Simulation summary

compound	symmetry	system	theory	remark	result
pristine Ir(111)	-	N atom (bonded to 2 C and Si; one of 3 alike) of intact adsorbed SiH(NMe2)3, surface coverage 0.98 nm⁻²	RPBE ΔSCF on r2SCAN+rVV10 geometries	not checked against measurements; at best metastable, as a reacted form is lower	core-level N 1s binding-energy shift (relative to N bonded to 2 C and Si in gaseous SiH(NMe2)3, after adding the adsorbate-free surface's work function) 0.44 eV
bare TiN(100)	-	N atom (bonded to 2 C and Zr) of intact adsorbed Zr(NMe2)4, coverage 0.86 per nm²	r2SCAN ΔSCF on r2SCAN+rVV10 geometries	not checked against measurements; the hole is probably overscreened in this small cell; a charge-transfer final state, so the main line may lie higher	core-level N 1s binding-energy shift (relative to N bonded to 2 C and Zr in gaseous Zr(NMe2)4, after adding the adsorbate-free surface's work function) -1.45 eV; final-state (screening) part of the N 1s shift (relative to N bonded to 2 C and Zr in gaseous Zr(NMe2)4, after adding the adsorbate-free surface's work function) -1.52 eV
clean m-HfO₂(1̄11)	-	N atom (in C2H6N; bonded to 2 C, and to Hf of the surface) of the adsorbed product of the step HfCp(NMe2)3 → Hf(C5H5)(NMe2)2* + NMe2*, surface coverage 0.76 nm⁻²	r2SCAN ΔSCF on r2SCAN+rVV10 geometries	not checked against measurements; the product may have lower forms	core-level N 1s binding-energy shift (relative to N bonded to 2 C and Hf in gaseous HfCp(NMe2)3) -0.85 eV; initial-state part of the N 1s shift (relative to N bonded to 2 C and Hf in gaseous HfCp(NMe2)3) 0.17 eV; final-state (screening) part of the N 1s shift (relative to N bonded to 2 C and Hf in gaseous HfCp(NMe2)3) -1.02 eV
Mo(110)-(2×1) with 0.5 ML of O in threefold hollow sites	-	N atom (bonded to 4 Mo of the surface) of adsorbed atomic N, surface coverage 0.89 nm⁻²	RPBE ΔSCF on r2SCAN+rVV10 geometries	not checked against measurements	core-level N 1s binding-energy shift (relative to N bonded to 3 H in gaseous NH3, after adding the adsorbate-free surface's work function) -3.61 eV
Ru(0001) surface with a 1/4 ML p(2×2) oxygen adlayer in hcp hollow sites	-	N atom (bonded to 2 H and N; donating an H bond to O) of intact adsorbed N2H4, surface coverage 0.99 nm⁻²	r2SCAN ΔSCF on r2SCAN+rVV10 geometries	not checked against measurements	core-level N 1s binding-energy shift (relative to N bonded to 2 H and N in gaseous N2H4, after adding the adsorbate-free surface's work function) -1.36 eV; initial-state part of the N 1s shift (relative to N bonded to 2 H and N in gaseous N2H4, after adding the adsorbate-free surface's work function) 1.60 eV; final-state (screening) part of the N 1s shift (relative to N bonded to 2 H and N in gaseous N2H4, after adding the adsorbate-free surface's work function) -2.96 eV
fully H-covered Si(111) (one terminal H per top Si)	-	N atom (in F2N; bonded to 2 F, and to Si of the surface) of reacted NF3 (split into F2N (on Si) and F (on Si)), surface coverage 0.87 nm⁻²	HSE06 ΔSCF on r2SCAN+rVV10 geometries	not checked against measurements; other products may be lower; less sure, as electrons probably drifted into a level that the hole pulls down	core-level N 1s binding-energy shift (relative to N bonded to 3 F in gaseous NF3) -7.72 eV
amorphous SiO2 with 4.1 OH per nm²	-	N atom (in a molecule with no bond to the surface; bonded to 2 C and Ta; accepting an H bond from O) of intact adsorbed Ta(NMe2)5, coverage 0.69 per nm²	HSE06 ΔSCF on r2SCAN+rVV10 geometries	not checked against measurements; one small patch, and a learned potential made the glass; the surface is metastable, as it has a lower form; at best metastable, as a reacted form is lower	core-level N 1s binding-energy shift (relative to N bonded to 2 C and Ta in gaseous Ta(NMe2)5, 1.45, 1.45 and 1.98 Å from its heavy neighbours) 0.39 eV
bare (110) face of NiAl	-	N atom (in H7NSi3; bonded to 3 Si, and to Al of the surface) of reacted trisilylamine (split into H7NSi3 (on Al and Ni) and 2 × H (on Ni)), surface coverage 1.08 nm⁻²	PBEsol ΔSCF on r2SCAN+rVV10 geometries	not checked against measurements; other products may be lower	core-level N 1s binding-energy shift (relative to N bonded to 3 Si in gaseous SiH3(NSi2H6), after adding the adsorbate-free surface's work function) -1.30 eV
GaN(0001) with OH (θ = 3/4) and H₂O (θ = 1/4) coadsorbed on separate top-layer Ga atoms	-	surface N atom (bonded to 4 Ga; 2.5 Å below the surface's top heavy atom; one of 12 alike)	PBEsol ΔSCF on r2SCAN+rVV10 geometries	its lab check passed, but had no case like this; the slab has an unscreened polarization field; the surface is metastable, as it has a lower form; the slab's own field lowers the top's lines by roughly 0.2 eV against the substrate's	core-level N 1s binding-energy shift (relative to the substrate's own line) 0.02 eV
NiSi(010) (clean surface, Pnma indexing, b = shortest axis)	-	N atom (in C6H18N3Si; bonded to 2 C and Si; N-C 1.45 Å, N-Si 1.72 Å) of reacted SiH(NMe2)3 (split into C6H18N3Si (on Si) and H (on Ni)), surface coverage 0.89 nm⁻²	PBEsol ΔSCF on r2SCAN+rVV10 geometries	not checked against measurements; the thin slab distorts; the surface is metastable, as it has a lower form; other products may be lower; the hole is probably overscreened in this small cell	core-level N 1s binding-energy shift (relative to N bonded to 2 C and Si in gaseous SiH(NMe2)3, after adding the adsorbate-free surface's work function) 0.14 eV
β-Si₃N₄	P6₃/m	Ge_N, charge +3, on the N site with 3 Si at 1.73 to 1.74 Å, atom: N with 4 Si at 1.85 to 1.87 Å, 4.5 Å from the defect	r2SCAN ΔSCF	such values missed their lab check	core-level N 1s binding-energy shift (relative to the same site in the perfect crystal) 2.92 eV; core-level N 1s binding-energy shift (relative to the mean over N's sites in the perfect crystal) 3.02 eV; initial-state part of the N 1s shift (relative to the same site in the perfect crystal) 3.13 eV; final-state (screening) part of the N 1s shift (relative to the same site in the perfect crystal) -0.21 eV
hydroxylated α-Al2O3(0001), with 15.3 bridging OH per nm²	-	N atom (in C4H12NSi; bonded to 2 C and Si; accepting an H bond from O) of the adsorbed product of the step O-H* + SiMe2(NMe2)2 → O-SiMe2(NMe2)* + HNMe2, coverage 0.73 per nm²	r2SCAN ΔSCF on r2SCAN+rVV10 geometries	not checked against measurements; the product may have lower forms	core-level N 1s binding-energy shift (relative to N bonded to 2 C and Si in gaseous SiMe2(NMe2)2) -0.70 eV; initial-state part of the N 1s shift (relative to N bonded to 2 C and Si in gaseous SiMe2(NMe2)2) 0.12 eV; final-state (screening) part of the N 1s shift (relative to N bonded to 2 C and Si in gaseous SiMe2(NMe2)2) -0.82 eV
SiO₂/Si₃N₄ interface model 2	-	N atom (bonded to 3 Si at 1.72 to 1.74 Å; 0.4 Å into the amorphous SiO2 from the interface) in a stack	HSE06 ΔSCF	atoms' shifts narrowly missed their lab check; one small model of the interface; includes this model's interface dipole	core-level N 1s binding-energy shift (relative to the mean line inside the amorphous Si3N4) 0.35 eV
hydroxylated monoclinic ZrO₂ (1̄11) facet with 4.5 μ-OH groups per nm²	-	N atom (in C6H4N3; bonded to 2 N, and to Zr of the surface) of reacted benzotriazole (split into C6H4N3 (on Zr) and H (on O)), surface coverage 0.75 nm⁻²	HSE06 ΔSCF on r2SCAN+rVV10 geometries	not checked against measurements; other products may be lower	core-level N 1s binding-energy shift (relative to N bonded to 2 N in gaseous benzotriazole) -1.13 eV
adsorbate-free (111) surface of CoSi₂ with Si/Co/Si as its top three atomic layers	-	N atom (bonded to H, C and Si) of intact adsorbed SiH2(NHtBu)2, surface coverage 0.91 nm⁻²	PBEsol ΔSCF on r2SCAN+rVV10 geometries	not checked against measurements; at best metastable, as a reacted form is lower	core-level N 1s binding-energy shift (relative to N bonded to H, C and Si in gaseous SiH2(NHtBu)2, after adding the adsorbate-free surface's work function) -0.26 eV
bare amorphous InGaZnO₄ substrate	-	N atom (in C2H6N; bonded to 2 C, and to Ga of the surface) of reacted ZrCp(NMe2)3 (split into C9H17N2Zr (on O and Zn) and C2H6N (on Ga)), surface coverage 0.86 nm⁻²	r2SCAN ΔSCF on r2SCAN+rVV10 geometries	not checked against measurements; one small patch, and a learned potential made the glass; other products may be lower	core-level N 1s binding-energy shift (relative to N bonded to 2 C and Zr in gaseous ZrCp(NMe2)3) 0.87 eV; initial-state part of the N 1s shift (relative to N bonded to 2 C and Zr in gaseous ZrCp(NMe2)3) 1.70 eV; final-state (screening) part of the N 1s shift (relative to N bonded to 2 C and Zr in gaseous ZrCp(NMe2)3) -0.83 eV